Computed values

Crystal & System & Theory & Remark & Result \\
\hline
polar orthorhombic (Pca21) ZrO2 & (011) film at -3% biaxial strain, single domain, axis 1 the long one and 3 along the polarization as counted from fluorite & r2SCAN+rVV10 & not checked against measurements & C$_{11}$ 453 GPa; C$_{22}$ 434 GPa; C$_{33}$ 384 GPa; C$_{23}$ 144 GPa; C$_{13}$ 145 GPa; C$_{12}$ 194 GPa \\
wurtzite AlN with Zn on 16.7% of the cation sites and Si on 16.7% of the cation sites & stress-free, one quasi-random Al32Zn8Si8N48 cell, single domain & DFT-LDA & not checked against measurements & C$_{11}$ 379 GPa; C$_{12}$ 141 GPa; C$_{13}$ 112 GPa; C$_{33}$ 383 GPa; C$_{44}$ 105 GPa \\
polar orthorhombic (Pca21) HfO$_2$ with La on 6.25% of the cation sites and Nb on 6.25% of the cation sites & (001) film with ε$_{xx}$ = ε$_{yy}$ = 0% in the film plane, one quasirandom Hf$_{28}$La$_2$Nb$_2$O$_{64}$ supercell, monodomain, index 1 for the long axis, index 3 for the polarization direction relative to fluorite & GGA-PBEsol & not checked against measurements & C$_{11}$ 351 GPa; C$_{22}$ 381 GPa; C$_{33}$ 366 GPa; C$_{23}$ 132 GPa; C$_{13}$ 111 GPa; C$_{12}$ 142 GPa \\
wurtzite AlN with Ca on 16.7% of the cation sites and Ti on 16.7% of the cation sites & (0001) film at -2% biaxial strain, one quasi-random Al32Ca8Ti8N48 cell, single domain & r2SCAN+rVV10 & not checked against measurements & C$_{11}$ 306 GPa; C$_{12}$ 149 GPa; C$_{13}$ 121 GPa; C$_{33}$ 283 GPa; C$_{44}$ 74 GPa \\
Ca-Ti co-doped wurtzite AlN with 8.33% Ca and 8.33% Ti on the cation sites & (0001) thin film under -1% biaxial strain, one quasirandom Al$_{40}$Ca$_4$Ti$_4$N$_{48}$ supercell, monodomain state & GGA-PBEsol & not checked against measurements & C$_{11}$ 328 GPa; C$_{12}$ 147 GPa; C$_{13}$ 118 GPa; C$_{33}$ 296 GPa; C$_{44}$ 89 GPa \\
wurtzite-structure AlN with 16.7% of its cation sites occupied by B & (0001) thin film under -1% biaxial strain, one quasirandom Al$_{40}$B$_8$N$_{48}$ supercell, monodomain state & GGA-PBEsol & not checked against measurements & C$_{11}$ 433 GPa; C$_{12}$ 160 GPa; C$_{13}$ 119 GPa; C$_{33}$ 401 GPa; C$_{44}$ 119 GPa \\
wurtzite GaN with Ca on 8.33% of the cation sites and Ta on 4.17% of the cation sites & stress-free, one quasi-random Ga42Ca4Ta2N48 cell, single domain & r2SCAN+rVV10 & not checked against measurements & C$_{11}$ 308 GPa; C$_{12}$ 130 GPa; C$_{13}$ 110 GPa; C$_{33}$ 313 GPa; C$_{44}$ 82 GPa \\
vacancy-compensated Nd-doped Pca2₁ ZrO$_2$, Nd on 12.5% of cation sites and vacancies on 3.12% of O sites & fully relaxed (zero stress), one Zr$_{28}$Nd$_4$O$_{62}$ SQS realization, single ferroelectric domain, Voigt axes 1 ∥ long lattice vector and 3 ∥ P counted from fluorite & r2SCAN+rVV10 & not checked against measurements; the polar phase is strongly distorted & C$_{11}$ 314 GPa; C$_{22}$ 392 GPa; C$_{33}$ 375 GPa; C$_{23}$ 138 GPa; C$_{13}$ 99 GPa; C$_{12}$ 125 GPa \\